First-principles data

Formula & Space group & Theory & Remark & Result \\
\hline
Zn2Sn2HgTe5 & P1, No. 1 & GGA-PBEsol & - & volume 29.9 Å^3/atom \\
Na2TaBiO6 & R3, No. 146 & MACE-MPA-0 (machine-learned potential) & without LO-TO splitting & top zone-centre optical mode 773 cm⁻¹ \\